Simulation summary

Calculations on the reaction Si2H6(g) + H* → SiH3* + SiH4(g) (exchange with a surface group; the molecule's Si atom gives one of its own H atoms to the leaving group, and takes the surface's) at a surface Si atom on H-covered Si(111) (1.15 nm² surface cell) with transition-state theory on HSE06-D3(BJ)//r2SCAN+rVV10 (remark: not checked against measurements; a higher saddle may lie on the way) yield a log₁₀ of the first-order rate constant for reaction from the adsorbed state, in s⁻¹, at 800 °C of 3.9.

With transition-state theory on ωB97M-V//r2SCAN+rVV10 with a CCSD(T) cluster correction, we obtain for the reaction SiH2(g) + Cl* → SiH2Cl* (insertion in a surface bond) at a surface Ge atom next to Ge on Cl-passivated Si(001)-(2×1) (2.36 nm² surface cell) (remark: not checked against measurements; a lower path may exist) a log₁₀ of the first-order rate constant for reaction from the adsorbed state, in s⁻¹, at 400 °C of 12.1, a log₁₀ of the first-order rate constant for reaction from the adsorbed state, in s⁻¹, at 600 °C of 12.2, a log₁₀ of the first-order rate constant for reaction from the adsorbed state, in s⁻¹, at 800 °C of 12.2 and a log₁₀ of the first-order rate constant for reaction from the adsorbed state, in s⁻¹, at 1000 °C of 12.3.

With transition-state theory on ωB97M-V//r2SCAN+rVV10, we obtain for the reaction O-SiH2(NEt2)* → O-SiH2(NHEt)* + CH2=CH2 (alkene elimination; following O-H* + SiH2(NEt2)2 → O-SiH2(NEt2)* + HNEt2; the grafted Si is bonded to one O of the surface) on amorphous SiO₂ with 4.1×10¹⁴ OH/cm² (1.45 nm² surface cell) (remark: not checked against measurements; one patch of a glass that a learned potential made) a log10 of the rate constant in s⁻¹ at 100 °C of -16.0, a log10 of the rate constant in s⁻¹ at 200 °C of -9.8, a log10 of the rate constant in s⁻¹ at 300 °C of -5.8 and a log10 of the rate constant in s⁻¹ at 400 °C of -3.0.